Computed values

Compound	Space group	Case	Functional	Remark	Result
LuLiH2F2	R3m, #160	-	mBJ	doubtful	hole mass (harmonic mean over directions) 3.889 m_e
ordered Sr0.5Ca0.5SnO3	I-42m, #121	-	GGA-PBE	doubtful	hole mass (harmonic mean over directions) 1.541 m_e
GePb2O6	C222, #21	-	r²SCAN	doubtful	hole mass (harmonic mean over directions) 4.895 m_e
Zr3Si3N8	Pm, #6	-	GGA-PBEsol	doubtful	hole mass (harmonic mean over directions) 1.619 m_e
thallium monofluoride	-	isolated sheet	DFT-LDA	doubtful	hole mass (harmonic mean over directions) 1.374 m_e
ordered SrHf0.5Zr0.5O3	P4/mmm, #123	at the lattice parameters of Ba2HfZrO6	revPBE	doubtful	hole mass (harmonic mean over directions) 1.321 m_e
LaBiAl2O6	P4_2/mcm, #132	-	GGA-PBEsol	-	hole mass (harmonic mean over directions) 1.164 m_e
ordered ScGa0.5Al0.5O3	P-6m2, #187	ε = +1.6% along [0001], all other strain components zero	GGA-PBE	-	hole mass (harmonic mean over directions) 1.211 m_e
ordered Si1.5Ge1.5N4	R3, #146	-	GGA-PBE	doubtful	hole mass (harmonic mean over directions) 1.497 m_e
GaAl2P3	C222	-1% biaxial strain in the (010) plane	DFT-LDA	-	hole mass (harmonic mean over directions) 0.292 m_e
PbZnSSe	P3m1, #156	-1.5% strain applied along the [1-100] axis	PBE+D3(BJ)	doubtful: the gap is so narrow that the bands may be inverted	hole mass (harmonic mean over directions) 0.327 m_e
MgZn5O6	R3, #146	+1% biaxial strain parallel to (0001)	GGA-PBEsol	-	hole mass (harmonic mean over directions) 0.566 m_e; energy relative to the unstrained cell 1.403 meV/atom; mean in-plane stress, positive in tension 2.038 GPa
TaVO5	P2_1/m, #11	-	GGA-PBEsol	-	hole mass (harmonic mean over directions) 2.462 m_e
ordered Mg0.6Zn0.4S	Immm, #71	-2% strain applied along the [010] axis	GGA-PBE	-	hole mass (harmonic mean over directions) 0.698 m_e; energy relative to the unstrained cell 2.806 meV/atom; uniaxial stress, positive in tension -2.629 GPa
Ga5AlAs6	Cm	-	GGA-PBE	-	hole mass (harmonic mean over directions) 0.076 m_e
LaLi2AlO4	C2/m, #12	pressure: 10 GPa	GGA-PBE	-	hole mass (harmonic mean over directions) 1.266 m_e
ordered PbZr0.5Ti0.5O3	Imm2, #44	+1.5% shear, axes [001] and [010]	GGA-PBE	-	hole mass (harmonic mean over directions) 0.535 m_e
CsPb2Cl5	I4/mcm, #140	pressure: 3 GPa	GGA-PBEsol	-	hole mass (harmonic mean over directions) 1.502 m_e
HfGeSi4N8	Pm, #6	-	GGA-PBEsol	-	hole mass (harmonic mean over directions) 1.246 m_e
Cs6ZnSnSe6	Cm	-	GGA-PBEsol	doubtful	hole mass (harmonic mean over directions) 5.138 m_e
alpha-caesium lead triiodide	-	-	PBE+D3	-	hole mass (harmonic mean over directions) 0.094 m_e
NaBiTiSnO6	R3, #146	-2% strain applied along the [11-20] axis	GGA-PBEsol	doubtful	hole mass (harmonic mean over directions) 1.566 m_e
Bi2Te2S	-	isolated sheet, +3.6% uniaxial strain along the shortest lattice vector	PW91	-	hole mass (harmonic mean over directions) 0.255 m_e
zinc-blende AlP	F-43m	-1.6% biaxial strain in the (111) plane	WC	-	hole mass (harmonic mean over directions) 0.350 m_e